Simulation summary

Formula  Symmetry  Method  Bulk modulus K [GPa]
CHfN3Sc2Ta  P4mm  r2SCAN  259
InNaTe2  R-3m  r2SCAN  32
Ca3Au7Sn2Ge2  Imm2  r2SCAN  82
Ca2GeN2  P42/mbc  r2SCAN  86
Ba3Ca12Nb16O48Rb  Pmmm  r2SCAN  185
AsHLaPSi  Pca21  r2SCAN  66
Hg3Rb2S2Se2  Pbcn  r2SCAN  23
BaAs2O6  P-31m  r2SCAN  120
GeInPSi  Pmc21  r2SCAN+rVV10  75
BeO5Si2  P2/c  r2SCAN  79
chalcopyrite BCuSe2  -  r2SCAN  98
InN3Zr4  P63/mmc  r2SCAN  184
B4CrY  Pbam  r2SCAN+rVV10  206
Be2LiNbO4  P63/mmc  r2SCAN  183
SrThV2O8  P21/c  r2SCAN+U  124
LaNi2O7Y  Imma  r2SCAN+U  191
ZrSnSi2Se6  Pc  r2SCAN+rVV10  33
L12 FeNi3  -  r2SCAN  210
Fe2Cr2As2O9  Pbam  r2SCAN+U  98
MgO2V  P4mm  r2SCAN+U  177
C5Hf4Ta2  R-3m  r2SCAN+D4  254
BrNdS  P21/c  r2SCAN  42
AsCdSbZn  P212121  r2SCAN  57
SrCaSnSi2  Pnma  r2SCAN  48